{"formula": "stishovite (SiO2)", "sg": "P42/mnm", "expt.": "a = 4.179, c = 2.665 Å (stishovite, 298 K, X-ray diffraction), density 4.29 g/cm³ (stishovite, quenched, zero pressure)", "xc": "DFT-PBE", "cell parameter a [Å]": 4.249, "unit-cell parameter c [Å]": 2.704, "mass per unit volume [g/cc]": 4.087, "average nearest-neighbor distance [Å]": 1.782}
{"formula": "Zn2Al2O5 (zinc aluminum oxide)", "sg": "P63/mmc", "case": "at 12 GPa", "xc": "DFT-PBEsol", "cell parameter a [Å]": 3.025, "unit-cell parameter c [Å]": 21.92, "mass per unit volume [g/cc]": 5.059, "average nearest-neighbor distance [Å]": 1.878, "min. O–1NN distance [Å]": 1.747, "longest O–neighbour distance in the first coordination sphere [Å]": 1.966}
{"formula": "RuCoSi2 (ruthenium cobalt silicide)", "sg": "P4/mmm", "case": "+3% biaxial strain in the (001) plane", "xc": "DFT-PBEsol", "cell parameter a [Å]": 2.962, "unit-cell parameter c [Å]": 5.427, "mass per unit volume [g/cc]": 7.541, "average nearest-neighbor distance [Å]": 2.473, "min. Ru–1NN distance [Å]": 2.542, "longest Ru–neighbour distance in the first coordination sphere [Å]": 2.962}
{"formula": "SrPrCo3O7 (strontium praseodymium cobalt oxide)", "sg": "P21", "xc": "PBE+U", "cell parameter a [Å]": 5.339, "unit cell dimension b [Å]": 7.996, "unit-cell parameter c [Å]": 8.109, "cell angle beta (conventional cell) [degrees]": 91.70}
{"formula": "V5P4Br4", "sg": "Cm", "case": "+1% biaxial strain in the (001) plane", "xc": "DFT-PBE", "cell parameter a [Å]": 12.14, "unit cell dimension b [Å]": 6.820, "unit-cell parameter c [Å]": 8.458, "mass per unit volume [g/cc]": 4.658, "average nearest-neighbor distance [Å]": 2.399, "min. P–1NN distance [Å]": 2.265}
{"formula": "Cs2AgCrCl6 (cesium silver chromium chloride)", "sg": "P-3m1", "case": "+2% uniaxial strain along [11-20]", "xc": "DFT-PBE", "cell parameter a [Å]": 7.379, "unit-cell parameter c [Å]": 6.638, "mass per unit volume [g/cc]": 3.344, "average nearest-neighbor distance [Å]": 2.678, "min. Cl–1NN distance [Å]": 2.383, "longest Cl–neighbour distance in the first coordination sphere [Å]": 2.387}
{"formula": "2H-CuInO2", "case": "+0.8% biaxial strain in the (11-20) plane", "xc": "DFT-PBEsol", "cell parameter a [Å]": 3.323, "unit-cell parameter c [Å]": 11.63, "mass per unit volume [g/cc]": 6.332, "average nearest-neighbor distance [Å]": 1.923, "min. In–1NN distance [Å]": 2.187, "longest In–neighbour distance in the first coordination sphere [Å]": 2.201}
{"formula": "AlBN2", "sg": "Pm", "xc": "rev-vdW-DF2", "cell parameter a [Å]": 3.136, "unit cell dimension b [Å]": 2.795, "unit-cell parameter c [Å]": 4.442, "mass per unit volume [g/cc]": 2.865, "average nearest-neighbor distance [Å]": 1.536, "cell angle beta (conventional cell) [degrees]": 101.5}